DFT results

crystal & symmetry & case & functional & remark & result \\
\hline
CrAg3S4 & #121 & As substituting for S, substitution level 1/16 & PBEsol+DMFT & - & largest screened d-shell local moment in the paramagnetic phase 1.528 Bohr magnetons; largest equal-time local magnetic moment of any d shell 2.336 Bohr magnetons \\
KHgTlTe & #216 & - & LAK & - & electron effective mass m* 0.38 m₀ \\
Y2RuIn3(10-10) surface & #194 & 5.0 Å thick & HSE06 hybrid DFT & - & calculated Eg 0.00 eV \\
ordered BeMg2Te1.5SeS0.5 & #8 & - & r2SCAN meta-GGA & - & electron effective mass m* 0.28 m₀ \\
Y4Rh3Bi8 & #115 & neutral antisite Rh on the Bi sublattice (site 3 of 4), 30-atom supercell & MGGAC & - & density of states N(E) averaged over approximately EF ± 0.4 eV 0.690 states/eV per atom \\
L21 ScCu2Ga(1 1 0) surface & - & 4.3 Å thick & r2SCAN meta-GGA & - & average nearest-neighbour interatomic distance 2.547 Å; distance between the top and bottom atomic planes of the slab 2.624 Å; minimum interatomic distance 2.514 Å \\
SrPtZn & Pnma & (010) surface, 6.7 Å film & SevenNet-l3i5 (machine-learned potential) & - & specific surface energy 0.60 J m-2 \\
Tl2O & #166 & Hg substituting for Tl (site 2 of 2), substitution level 1/16 & HSE06 hybrid DFT & - & calculated maximum gap around the Fermi energy 0.632 eV; calculated gap between the highest occupied and lowest unoccupied levels 0.000 eV \\
CsZnAs(0 1 0) surface & #12 & 4.2 Å thick & LDA+U & - & calculated direct gap Eg,dir 0.241 eV \\
MnCr2TaO8 & #65 & - & PET-OMat-S (machine-learned potential) & not the ground state & lowest optical phonon frequency at Γ (imaginary shown as negative) 92.70 1/cm \\
Na2LiBiO4 & #69 & - & HSE06 hybrid DFT & - & median photon energy hν for optical transitions 7.564 eV \\
ordered In0.75Ga0.25Te0.75Se0.25 & #8 & I substituting for Te (site 2 of 2), 16.7% I doping & r2SCAN meta-GGA & - & calculated gap between the highest occupied and lowest unoccupied levels 0.000 eV \\
HfGeSe(1 0 0) surface & #129 & 3.7 Å thick & HSEsol+SOC & - & work function Φ 4.45 eV \\
Ta2SnO6 & C2/m & (010) surface, 7.7 Å film & DFT-LDA & doubtful: it includes the strain energy of another functional's geometry & specific surface energy 0.77 J m-2 \\
Ga6P5Sb & #156 & neutral Ga vacancy defect (site 5 of 6), 48-atom simulation cell, with respect to the elemental phases & DFT-LDA & doubtful: it includes the strain energy of another functional's geometry & energy of formation 3.41 eV \\
BaSr2ZnF8 & #10 & neutral F vacancy defect (4-fold site), 36-atom simulation cell, with respect to the elemental phases & r2SCAN+rVV10 & doubtful: it includes the strain energy of another functional's geometry & energy of formation 5.82 eV \\